Computed values

C_O with added H near the a-HfO2/a-InGaZn4O7 interface (3.7 angstroms inside the InGaZn4O7 (amorphous) from interface 1) was studied in HSE06 hybrid DFT (remark: one site in one model; a nearby site is lower; a lower state of another sort isn't counted; includes a wider rearrangement of the stack; the passivant doesn't stay bonded at the defect; an unsure charge correction; not checked against measurements), where its binding energy of H relative to interstitial H at 5.8 Å into the amorphous InGaZn4O7, positive for bound, E_F at the a-InGaZn4O7 VBM equals 0.69 eV.